Simulation summary

clean (110)-oriented RuAl surface, surface Ru atom (bonded to 6 Al and 4 Ru, and to C of the adsorbate; 0.1 Å above the adsorbate-free surface's top heavy atom) beside intact adsorbed CO, adsorbate coverage of 1.00 per nm² by r2SCAN+rVV10 -> minimum Ru–Al bond length 2.57 angstrom, length of the longest ruthenium–aluminum bond 2.69 angstrom, shortest Ru–Ru bond length 3.01 angstrom, maximum Ru–Ru bond length 3.06 angstrom, r(Ru_surf–C_ads) 1.87 angstrom